Simulation summary

Formula	Space group	Functional	Result
trigonal Nb₄VMo	P3̄m1, #164	DFT (r2SCAN)	mean Bader charge (Nb) 0.10 e; mean Bader charge (V) 0.35 e; mean Bader charge (Mo) -0.76 e
orthorhombic AgAuTe₂	Immm, #71	r²SCAN+rVV10	mean Bader charge (Ag) 0.23 e; mean Bader charge (Au) -0.27 e; mean Bader charge (Te) 0.02 e